{"formula": "single In adatom on bare C54-TiSi2(001)", "case": "unreacted with the surface", "xc": "r2SCAN+rVV10", "remark": "this method missed its lab check; rests on an intact structure that is metastable against reacting with the surface; the thin slab distorts; the surface is metastable, as it has a lower form", "binding energy against the free atom (positive if bound) [eV]": 2.57}
{"formula": "a single Zn adatom on 4H-SiC(0001), with one H on each top Si atom", "case": "unreacted with the surface", "xc": "rev-vdW-DF2", "remark": "the same calculation in r2SCAN+rVV10 missed its lab check", "binding energy against the free atom (positive if bound) [eV]": 0.09}
{"formula": "Nb on Si(111) fully capped with CH3 (one per top Si atom), single-adatom limit", "case": "unreacted with the surface", "xc": "HSE06+D3(BJ)//r2SCAN+rVV10", "remark": "the same calculation in r2SCAN+rVV10 missed its lab check; an atom lies within the surface", "binding energy against the free atom (positive if bound) [eV]": 2.97}
{"formula": "a single Rh adatom on α-cristobalite SiO2(101) with 4.9 NH2 per nm²", "case": "unreacted with the surface", "xc": "rev-vdW-DF2", "remark": "the same calculation in r2SCAN+rVV10 missed its lab check; the surface is metastable, as it has a lower form", "binding energy against the free atom (positive if bound) [eV]": 2.47}
{"formula": "single Nb adatom on clean tetragonal W2N(001) (β-Mo2N structure)", "case": "unreacted with the surface", "xc": "DFT-PBEsol", "remark": "the same calculation in r2SCAN+rVV10 missed its lab check; rests on an intact structure that is metastable against reacting with the surface; the program warned about an electronic state; the surface is metastable, as it has a lower form", "binding energy against the free atom (positive if bound) [eV]": 6.41}
{"formula": "adsorbed Fe monomer on Ru(0001) with a complete H adlayer occupying the threefold fcc sites", "case": "including any reaction with the surface", "xc": "r2SCAN+rVV10", "remark": "this method missed its lab check; it reacts with the surface, and a lower structure may well be missing", "binding energy against the free atom (positive if bound) [eV]": 3.31}
{"formula": "Zn/Cu(100) (single adatom)", "case": "unreacted with the surface", "xc": "DFT-PBEsol", "remark": "the same calculation in r2SCAN+rVV10 missed its lab check", "binding energy against the free atom (positive if bound) [eV]": 1.63}
{"formula": "isolated Zn adatom on O-terminated TiN(111) (a full O monolayer in place of the next N layer)", "case": "unreacted with the surface", "xc": "r2SCAN+rVV10", "remark": "this method missed its lab check; an idealized termination", "binding energy against the free atom (positive if bound) [eV]": 0.16}
{"formula": "a single Ru adatom on hydroxylated monoclinic HfO2(-111), with 2.3 terminal OH and 2.3 bridging OH per nm²", "case": "unreacted with the surface", "xc": "rev-vdW-DF2", "remark": "the same calculation in r2SCAN+rVV10 missed its lab check; the intact adatom is only metastable", "binding energy against the free atom (positive if bound) [eV]": 2.85}
{"formula": "Zn adatom on bare MgO(100)", "case": "unreacted with the surface", "xc": "HSE06+D3(BJ)//r2SCAN+rVV10", "remark": "the same calculation in r2SCAN+rVV10 missed its lab check", "binding energy against the free atom (positive if bound) [eV]": 0.31}
{"formula": "a single Ta adatom on W(110), with half a layer of O in threefold hollows (2×1)", "case": "including any reaction with the surface", "xc": "r2SCAN+rVV10", "remark": "this method missed its lab check; it reacts with the surface, and a lower structure may well be missing", "binding energy against the free atom (positive if bound) [eV]": 7.06}
{"formula": "a single Mn adatom on bare GaAs(110)", "case": "unreacted with the surface", "xc": "DFT-PBEsol", "remark": "the same calculation in r2SCAN+rVV10 missed its lab check", "binding energy against the free atom (positive if bound) [eV]": 2.59}
{"formula": "single Pt adatom on θ-TaN(0001), with a full layer of NH in the places of the next N", "case": "unreacted with the surface", "xc": "r2SCAN+rVV10", "remark": "this method missed its lab check; the program warned about an electronic state; the slab's magnetism may be an artefact; an idealized termination", "binding energy against the free atom (positive if bound) [eV]": 2.00}
{"formula": "Mg/Rh(111) (single adatom)", "case": "unreacted with the surface", "xc": "DFT-PBEsol", "remark": "the same calculation in r2SCAN+rVV10 missed its lab check", "binding energy against the free atom (positive if bound) [eV]": 2.74}
{"formula": "Mn adatom on bare TaC(100)", "case": "unreacted with the surface", "xc": "DFT-PBEsol", "remark": "the same calculation in r2SCAN+rVV10 missed its lab check", "binding energy against the free atom (positive if bound) [eV]": 2.60}
{"formula": "Co adatom on bare RuAl(110)", "case": "unreacted with the surface", "xc": "RPBE", "remark": "the same calculation in r2SCAN+rVV10 missed its lab check", "binding energy against the free atom (positive if bound) [eV]": 3.44}
{"formula": "single Rh adatom on bare hexagonal La2O3(0001)", "case": "unreacted with the surface", "xc": "HSE06+D3(BJ)//r2SCAN+rVV10", "remark": "the same calculation in r2SCAN+rVV10 missed its lab check", "binding energy against the free atom (positive if bound) [eV]": 2.14}
{"formula": "W adatom on bare NiAl(110)", "case": "unreacted with the surface", "xc": "RPBE", "remark": "the same calculation in r2SCAN+rVV10 missed its lab check", "binding energy against the free atom (positive if bound) [eV]": 3.73}
{"formula": "a single Al adatom on Mo(110), with half a layer of O in threefold hollows (2×1)", "case": "including any reaction with the surface", "xc": "DFT-PBEsol", "remark": "the same calculation in r2SCAN+rVV10 missed its lab check; it reacts with the surface, and a lower structure may well be missing", "binding energy against the free atom (positive if bound) [eV]": 3.47}